compound & space group & method & net moment [μB per atom] \\
\hline
Mg3CoPd2In3 & P-62m & r2SCAN & 0.00 \\